{"formula": "a-HfO2 with a surface OH coverage of 6.7 per nm²", "case": "reaction Ru(tmm)(CO)3 → Ru(tmm)(CO)2* + CO (Ru(tmm)(CO)3 = tricarbonyl(trimethylenemethane)ruthenium) at a full inhibitor layer of 3-hexyne (bound by hexyne + H* → C6H11*; 2.5 per nm²), 1.19 nm² periodic slab, gas held at 10 Pa", "xc": "transition-state theory on HSE06-D3(BJ)//r2SCAN+rVV10", "remark": "not checked against measurements; a higher saddle may lie on the way; from a constrained structure, not a true saddle; one patch of a glass that a learned potential made; the separated products may be too high; with estimated vibrations", "base-10 logarithm of the per-site net rate in s⁻¹ at 150 °C, assuming no competing reactions": -38.3, "base-10 logarithm of the per-site net rate in s⁻¹ at 250 °C, assuming no competing reactions": -31.1, "base-10 logarithm of the per-site net rate in s⁻¹ at 350 °C, assuming no competing reactions": -26.1}
{"formula": "bare, unpassivated amorphous InGaZnO4", "case": "N atom (bonded to 2 C and Sn, and to Zn of the surface) of intact adsorbed Sn(NMe2)4, at a coverage of 0.86/nm²", "xc": "r2SCAN+rVV10", "remark": "one small patch, and a learned potential made the glass", "shortest N–C bond [Å]": 1.47, "longest N–C bond [Å]": 1.48, "bonded N–Sn distance [Å]": 2.25, "N(adsorbate)-Zn(surface) bond distance [Å]": 2.03, "height above the topmost non-hydrogen atom of the adsorbate-free surface [Å]": 0.5}
{"formula": "otherwise clean Al0.5Ga0.5As(110)", "case": "reaction CH3* + H* → CH4(g) (recombinative desorption) at two bonded surface atoms (Ga-CH3 and As-H), 1.36 nm² cell", "xc": "RPBE//r2SCAN+rVV10", "remark": "r2SCAN+rVV10 missed its lab check on barriers; a higher saddle may lie on the way; one random arrangement of the alloy", "Ea [eV]": 1.47, "reverse reaction barrier relative to the adsorbed product state [eV]": 2.03}
{"formula": "grain boundary diffusion of Cu along the Σ3(111)[1-10] symmetric tilt boundary of fcc Al", "xc": "DFT (r2SCAN)", "remark": "this method missed its lab check", "vacancy-mediated migration barrier of substitutional Cu on Al sites along [1-10], as an Cu–vacancy pair [eV]": 0.59, "vacancy-mediated migration barrier of substitutional Cu on Al sites along [11-2], as an Cu–vacancy pair [eV]": 0.59, "Cu interstitial(cy) migration barrier along [1-10] [eV]": 0.55, "Cu interstitial(cy) migration barrier along [11-2] [eV]": 0.55}
{"formula": "wurtzite GaN", "sg": "P6_3mc", "case": "complex formed by a nitrogen self-interstitial and an aluminum-for-gallium substitution (N_i–Al_Ga), charge -1, C1 symmetry, local vibrational mode: the highest of 8", "xc": "RPBE at r2SCAN's lattice", "ν_harm [cm^-1]": 1056}
{"formula": "an O vacancy near the interface of amorphous Al2O3 on ZnO(11-20)", "case": "3.8 Å into the ZnO from interface 1, total charge +1, reaction: H in the O vacancy → the vacancy + H on a nearby anion", "xc": "r2SCAN + harmonic transition-state theory", "remark": "one path at one site in one model; only H's modes are counted; no tunnelling; not checked against measurements", "ratio of forward rate constants for H and D, kf(H)/kf(D), at 125 °C": 1.4, "ratio of forward rate constants for H and D, kf(H)/kf(D), at 400 °C": 1.4}
{"formula": "amorphous-state HfF4", "case": "reaction Hf* + 4 F* + HI(g) → Hf vacancy + HfF3I(g) + HF(g) at a top Hf atom (originally bonded to 6 F), in-plane supercell area: 1.39 nm2", "xc": "ωB97M-V//r2SCAN+rVV10", "remark": "r2SCAN+rVV10 missed its lab check on which materials etch; one site of one small amorphous model", "overall reaction energy per atom removed [eV]": 3.37}
{"formula": "gaseous BH2(tBu)", "xc": "PBE0-D3(BJ)", "r(B-H) between the central atom and the ligand [Å]": 1.199, "r(B-C) between the central atom and the ligand [Å]": 1.555, "IAO partial charge of the central B atom [e]": 0.05, "q_Bader(B), central atom [e]": 1.91}
{"formula": "aqueous etching reaction in which HF acts with HCl to split the Si–N bond of Si(NH2)2(OH)-NHSiH3 (a model cluster for Si3N4)", "case": "reactants plus 3 explicit H2O, preformed etchant complex conc. 1 M, associative mechanism", "xc": "PBE0-D3(BJ)/SMD//B3LYP-D4", "remark": "this method missed its lab check", "free energy of the adduct INT4 relative to the isolated reactants at 25 °C [kJ/mol]": -121.6, "relative free energy ΔG of the Si–N bond-breaking transition state TS5 at 25 °C (separated reactants taken as zero) [kJ/mol]": -94.8, "relative Gibbs energy of the post-reaction complex (25 °C, separated reactants as zero) [kJ/mol]": -135.4}
{"formula": "amorphous SiO2 with 4.1 OH per nm²", "case": "reaction O-H* + Ru(chd)(CO)3 → O-Ru(CO)3(chd·H)* (Ru(chd)(CO)3 = tricarbonyl(1,3-cyclohexadiene)ruthenium) at a full inhibitor layer of bis(dimethylamino)dimethylsilane (bound by SiMe2(NMe2)2 + H* → SiC4H12N* + C2H7N; 2.1 per nm²), less one molecule per cell,, 1.45 nm² cell, gas at 10 Pa", "xc": "transition-state theory on optB88-vdW//r2SCAN+rVV10", "remark": "not checked against measurements; an unconfirmed saddle; one patch of a glass that a learned potential made; the product can fall back, so it assumes a further step that takes 1 s; the reference layer relaxed to a lower form; the slab has a lower form; with estimated vibrations", "base-10 logarithm of the per-site net rate in s⁻¹ at 150 °C, assuming no competing reactions": -11.4, "base-10 logarithm of the per-site net rate in s⁻¹ at 250 °C, assuming no competing reactions": -12.2, "base-10 logarithm of the per-site net rate in s⁻¹ at 350 °C, assuming no competing reactions": -12.7}
{"formula": "silicon dangling bond back-bonded to three carbon atoms near the interface of Al2O3 with the (0001) face of 4H-SiC", "case": "0.8 Å into the 4H-SiC from interface 1, the Si face, (0001), of 4H-SiC against Al2O3, total charge 0, reaction: Si• + HF → Si-F + H", "xc": "DFT (r2SCAN)", "remark": "one path at one site in one model; a route with other bond changes is lower; only H's modes are counted, with one too many at the saddle; not checked against measurements", "change in forward barrier height due to zero-point energy, for hydrogen [eV]": -0.135, "zero-point energy contribution to the forward reaction barrier for deuterium [eV]": -0.096, "ΔZPE‡_rev (H) [eV]": 0.008, "zero-point energy correction to the reverse barrier for deuterium [eV]": 0.006, "ΔE_ZPE (reaction, H) [eV]": -0.143, "ΔE_ZPE (reaction, D) [eV]": -0.101}
{"formula": "amorphous In-Ga-Zn oxide (In:Ga:Zn = 2:1:2)", "case": "Zn atom (with a share of the trapped electrons; neighbours O at 1.97, 1.99 and 2.43 Å; nearest metal Zn at 2.42 Å; 3.52 Å from the defect) at interstitial H (charge -1; as a hydroxyl; nearest metals Zn at 2.6 Å, In at 2.7 Å, In at 2.7 Å, In at 2.8 Å and Zn at 3.0 Å)", "xc": "LAK on r2SCAN geometries", "remark": "such values missed their lab check; a learned potential made the glass; metals trap two of the electrons, and in HSE06 such forms are almost never as stable as charge +1; includes a lasting rearrangement of the glass; the sign means little, as η is near 1", "nuclear quadrupole coupling constant C_Q of ⁶⁷Zn [MHz]": 32.4, "EFG asymmetry parameter η": 0.87}
{"formula": "GaN (wurtzite), Mg content 16.7% and Nb content 8.33% of cation sites", "case": "zero pressure, one Ga36Mg8Nb4N48 SQS", "xc": "hybrid DFT (HSE06)", "remark": "not checked against measurements", "ε11^S (static, ⊥ c)": 10.18, "ε∥(0) for E ∥ c at fixed strain": 11.56}
{"formula": "reaction Ru(acac)2(CO)* → Ru(acac)(CO)* + acac* on Ru(10-15)", "case": "acac: acetylacetonate", "xc": "optB88-vdW//rev-vdW-DF2", "remark": "the same calculation in rev-vdW-DF2 missed its lab check; the barrier may be far too high, as the path may not begin at the reactant's lowest pose; no saddle, and the path may rise further", "barrier along the proposed path, relative to the adsorbed reactant [eV]": 0.37}
{"formula": "amorphous oxide with a metal composition of In:Ga:Zn = 5:1:3", "case": "O atom (bonded to 2 In, 1 Ga and 1 Zn; 3.12 Å from the defect) at an O vacancy (charge 0; the missing O was bonded to 2 In and 2 Zn; nearest metals Zn at 1.7 Å, Zn at 1.8 Å, In at 2.4 Å, In at 2.7 Å and Zn at 2.7 Å)", "xc": "HSE06 on r2SCAN geometries", "remark": "such values missed their lab check; a learned potential made the glass", "C_Q (e²qQ/h) of ¹⁷O [MHz]": -3.70}
{"formula": "AlN(0001) with 3/4 ML NH2 and 1/4 ML NH3 on the top-layer Al atoms", "case": "reaction N-H* + HfCp(NMe2)3 → N-Hf(NMe2)3* + CpH (HfCp(NMe2)3 = (cyclopentadienyl)tris(dimethylamido)hafnium), 1.00 nm² periodic slab model", "xc": "ωB97M-V//r2SCAN+rVV10", "remark": "r2SCAN+rVV10 missed its lab check on barriers; a lower path may exist; the polar slab has an unscreened field", "transition-state energy relative to the adsorbed state [eV]": 3.72, "transition-state energy relative to the separated reactants [eV]": 2.81}